monoclinic O8Pb3Ra2 [C2/m] by r²SCAN -> nearest-neighbour bond length d(Pb–O) 2.16 Å, nearest-neighbour bond length d(Ra–O) 2.66 Å
La8CoAl2 [C2/m] by r²SCAN -> single-crystal elastic constant C46 3.0 GPa
rhombohedral Se8SrZr4 [R-3m] by r²SCAN+rVV10 -> average Bader charge of Sr 1.52 e, average Bader charge of Zr 1.93 e, average Bader charge of Se -1.16 e
Cs2NbIBr5 [I4mm] by r²SCAN+rVV10 -> Br 4p-band center vs. VBM (occupied states) -3.28 eV
monoclinic CsGdNiS3 [P2_1/m] by r²SCAN+rVV10 -> volume per atom 27.6 Å³/atom
Ca3La3YS8 [R-3m] by r²SCAN+rVV10 -> Vzz(Ca) -0.47 ×10²¹ V/m², ηQ(Ca) 0.01, Ca quadrupolar coupling constant CQ (absolute value) 0.467 MHz, highest Ca NQR frequency 0.100 MHz, Vzz(La) -3.11 ×10²¹ V/m², ηQ(La) 0.25
monoclinic O33Ta12W [C2] by r²SCAN -> average Bader charge of Ta 3.06 e, average Bader charge of W 3.01 e, average Bader charge of O -1.20 e
PdCu2Al3 [P4/mmm] by r²SCAN -> shear modulus μ 51.0 GPa, Young's modulus 137 GPa, Poisson's ratio ν 0.34, density ρ 6.52 g/cm^3, inverse volume compressibility 144 GPa, universal elastic anisotropy (AU) 3.8